nickel manganese selenide (NiMn₂Se₄) in #12 by r²SCAN -> average Bader charge of Ni 0.62 e, average Bader charge of Mn 1.16 e, average Bader charge of Se -0.73 e
intermetallic Sr₂RhPdGa₄ in #38 by r²SCAN -> mean Bader atomic volume of strontium 19.8 Å^3, mean Bader atomic volume of rhodium 23.1 Å^3, mean Bader atomic volume of palladium 23.1 Å^3, mean Bader atomic volume of gallium 21.6 Å^3
HgPS₄Tl in #11 by r2SCAN+rVV10 shifted to the HSE06 gap -> index of refraction at 589 nm along a principal axis tilted 47° from a 2.66, RI at 589 nm (along b) 2.74, 589 nm refractive index for polarization 30° off the c-axis 2.90
lithium radium arsenide (Li₄RaAs₂) in #166 by r2SCAN shifted to the HSE06 gap -> index of refraction at 589 nm for light polarized perpendicular to the c-axis 3.31, n (E ∥ c, λ = 589 nm) 3.67
magnesium cadmium tin chloride (Mg₂CdSnCl₈) in #10 by r2SCAN+rVV10 -> electron effective mass along an axis tilted 14 degrees from [101̄] 0.74 m₀, electron effective mass along an axis tilted 11 degrees from [101] 1.1 m₀, b-axis electron effective mass 1.5 m₀
intermetallic Ca₂Pd₅Zn₅ in #47 by r²SCAN -> ΔE_f -0.62 eV atom⁻¹
CaPRbS₄ in #11 by r2SCAN+rVV10 -> mean atomic volume 25.4 Å³/atom
Li4Ho3YS8 in R-3m by r²SCAN -> DOS effective mass m_d* of the conduction band 1.1 m₀, effective DOS N_c (T = 300 K) 2.8e+19 cm⁻³, energy separation between the two lowest conduction bands 0.00 eV, effective mass of a hole (m*_h) 0.96 m₀, valence-band density-of-states effective mass 2.8 m₀, effective valence band density of states (300 K) 1.1e+20 cm⁻³